First-principles data

Calculations on Li substituting for Mg in Mg₂BeTe₃ (space group No. 36) with the study of a defect (r2SCAN+rVV10, against HSE06's band edges, with one trapped carrier's self-interaction removed) yield a dopant formation energy ΔE_f at E_F = E_VBM + E_g/2 of -0.27 eV. Calculations on the (11-20) surface of Li7NiSn3 (space group R3m) with RPBE yield an adsorption energy of atomic hydrogen at the GGA-RPBE level of -0.42 eV. With DFT (r2SCAN), we obtain for Sr₂TiSiO₆ (space group No. 225) a volume per atom of 11 A^3/atom. With DFT (r2SCAN), we obtain for ordered Hf₀.₅Ti₀.₅O₂ (space group No. 14) a ρ of 7.52 g/cm3, a decomposition energy ΔE_d (compound minus competing phases) of 47 meV/atom and a cohesive energy E_c of 7.25 eV per atom. Measurements on Hf0.5Ti0.5O2 (Pbcn) find a density of 7.21 g/cm³. Calculations on magnesium hexafluorozirconate (space group No. 225) with DFT (r2SCAN) yield a bulk modulus B_0 of 82 GPa. With optB86b-vdW, we obtain for GaSnSbSiS₆ (space group No. 2) a volume per atom of 25 A^3/atom. Calculations on Nb₃Pd (space group No. 223) (element: Pd) with DFT (r2SCAN) yield a γ (most stable face and termination) of 1.80 J/m2, a work function Φ for the most stable facet and termination of 4.44 eV and a Pd fraction of the lowest-energy surface in top view of 80 %. With r2SCAN+rVV10, we obtain for Mg₂TiO₂N (space group No. 139) a ρ of 4.21 g/cm3, a decomposition energy ΔE_d (compound minus competing phases) of 144 meV/atom, a cohesive energy E_c of 5.73 eV per atom and a DOS at E_F of 0.19 per eV per atom. With DFT (r2SCAN), we obtain for Sr₂AuO₂Cl (space group No. 166) a ρ of 5.49 g/cm3, a decomposition energy ΔE_d (compound minus competing phases) of -13 meV/atom and a cohesive energy E_c of 4.65 eV per atom. With r2SCAN+rVV10, we obtain for indium arsenate (space group No. 62) a formation energy from the elements of -1.6 eV per atom. Experimentally, InAsO4 (phase not stated) has a formation enthalpy of -233.8 kcal/mol (298 K). With DFT (r2SCAN), we obtain for K4Sc14Se21 (space group C2/m) a bulk modulus B_0 of 39 GPa. With r2SCAN+rVV10, we obtain for trirutile Ta₂VO₆ a bulk modulus B_0 of 215 GPa. With DFT (r2SCAN), we obtain for Rb₂Zn₃O₄ (space group No. 15) a net magnetic moment μ of 0.0 Bohr magnetons per atom. With hybrid DFT (HSE06), we obtain for MgNiO₂ (space group No. 139) a calculated energy band gap of 4.8 eV. With DFT (r2SCAN), we obtain for Pb(CO₃)₂ (space group No. 122) a calculated minimum vertical gap between the valence and conduction bands of 1.49 eV. Calculations on PbAu7TcSb7F48 (space group P-1) with hybrid DFT (HSE06) yield a calculated energy band gap of 2.6 eV. Calculations on NiSbAsO₄ (space group No. 55) with r2SCAN+U yield a net magnetic moment μ of 0.0 Bohr magnetons per atom. Calculations on zinc-blende cadmium telluride (space group No. 216) with r2SCAN+rVV10 yield a ρ of 5.75 g/cm3 and a cohesive energy E_c of 2.43 eV per atom. As measured, CdTe (F-43m) has a density of 5.86 g/cm³ (cubic) and a cohesive energy of 94.6 kcal/mol, or 2.05 eV per atom (atomization energy per formula unit). Calculations on CaGd₃Tb₄N₈ (space group No. 65) with DFT (r2SCAN) (remark: 4f moments left out) yield a largest atomic magnetic moment of 6.88 μB, a spontaneous magnetization of 0.97 T, a magnitude of the spin polarisation P at the Fermi energy of 90 % and a min(E_non-FM) − E_FM of 12 meV per magnetic atom. With DFT (r2SCAN), we obtain for Tb₄Zr₂N₅(101̄) surface (space group No. 12) a surface formation energy of 1.2 J/m2. With r2SCAN+rVV10, we obtain for a neutral Ge vacancy in Ag2MgGeSe4 (space group P-42m) (Ge-rich) a defect formation energy of 3.3 eV. With hybrid DFT (HSE06), we obtain for K₂Zn₃Se₄ (space group No. 72) a net magnetic moment μ of 0.0 Bohr magnetons per atom. Calculations on Li₅Zn₂N₃ (space group No. 166) with DFT (r2SCAN) yield a net magnetic moment μ of 0.0 Bohr magnetons per atom. Calculations on YZn (space group No. 63) with DFT (r2SCAN) yield an average formation energy E_f for a vacancy set of 1.48 eV.